Calculated properties

## La3PBr3(100) slab (space group I4132, cubic)
DFT (r2SCAN) results
electron work function: 2.40 eV

## Zr2Nb2Pt (space group I4/mmm), (103) surface
r2SCAN+rVV10 results
electron work function: 3.76 eV

## Ag8Cd3Ge4WTe12Se4(010) slab (space group Cm, monoclinic)
r2SCAN+rVV10 results
electron work function: 5.07 eV

## CePtSi (cerium platinum silicide) (space group I41md, tetragonal), (110) slab
DFT (r2SCAN) results
electron work function: 3.52 eV

## La2Pt3GaSi4 (space group Ibam), (101) surface
DFT (r2SCAN) results
electron work function: 3.86 eV

## cubic VFeSb(100) slab
DFT (r2SCAN) results
electron work function: 3.60 eV

## Y3Tl (space group Pm-3m), (211) surface
DFT (r2SCAN) results
electron work function: 3.27 eV

## Li2PrGe2 (lithium praseodymium germanide) (space group I4/mmm, tetragonal), (103) slab
DFT (r2SCAN) results
electron work function: 3.45 eV

## MnSiB(101) slab (space group P21/m, monoclinic)
DFT (r2SCAN) results
electron work function: 4.84 eV

## Sr-Pt-Zn compound SrPt2Zn4 (space group P42/mnm, tetragonal), (111) slab
DFT (r2SCAN) results
electron work function: 3.32 eV

## Sm-Fe-Ir compound Sm2FeIr3 (space group R-3m, rhombohedral), (01-15) slab
DFT (r2SCAN) results
electron work function: 3.55 eV

## La2YO3 (lanthanum yttrium oxide) (space group P-3m1, trigonal), (10-11) slab
r2SCAN+rVV10 results
electron work function: 2.67 eV

## Y2InGe2 (yttrium indium germanide) (space group Cmmm, orthorhombic), (010) slab
DFT (r2SCAN) results
electron work function: 4.09 eV

## Sc2Zr3Ge4 (scandium zirconium germanide) (space group P21/c, monoclinic), (30-2) slab
DFT-PBEsol results
electron work function: 3.76 eV

## Mg-Al compound Mg4Al (space group Immm, orthorhombic), (110) slab
r2SCAN+rVV10 results
electron work function: 3.79 eV

## BaPdGe3 (barium palladium germanide) (space group I4mm, tetragonal), (100) slab
DFT (r2SCAN) results
electron work function: 3.56 eV

## Ho3CO2 (space group C2/c), (10-1) surface
DFT (r2SCAN) results
electron work function: 2.27 eV

## Sr-Mg-Pd compound SrMgPd (space group Pnma, orthorhombic), (101) slab
DFT (r2SCAN) results
electron work function: 2.62 eV

## Ho-Ni-Ga compound HoNiGa2 (space group Cmcm, orthorhombic), (021) slab, nonmagnetic calculation
DFT (r2SCAN) results
electron work function: 3.64 eV

## V4C3 (space group R-3m), (10-17) surface
DFT (r2SCAN) results
electron work function: 4.36 eV

## La5Si3 (lanthanum silicide) (space group P63/mcm, hexagonal), (0001) slab
DFT (LDA) results
electron work function: 2.56 eV

## Ni-Pd compound Ni2Pd (space group I41/amd, tetragonal), (118) slab
DFT (r2SCAN) results
electron work function: 4.65 eV

## La2SbI2 (space group R-3m), (0001) surface
r2SCAN+rVV10 results
electron work function: 3.94 eV

## Dy2NiSb4 (dysprosium nickel antimonide) (space group P-4m2, tetragonal), (112) slab, nonmagnetic calculation
r2SCAN+rVV10 results
electron work function: 4.33 eV